Calculated properties

cesium sodium silver phosphide CsNa2Ag3P2 [C2/m] by DFT-HSE06 -> mean atomic volume 25.2 A^3/atom
La2Rh4GaSn3 [C222], Pb substituting for Sn (4-fold site), 1 in 9 by MACE-MPA-0 (machine-learned potential) -> substitution energy 0.95 eV
LiCu6Al [Amm2] by DFT-r2SCAN -> calculated E_gap 0.00 eV
intermetallic Co3Ag3Cu [R3m] by DFT-r2SCAN -> DOS within ~0.2 eV of EF 0.507 states/eV per atom, near-EF spin polarization -48.24 %, maximum site-projected spin moment 2.061 μ_B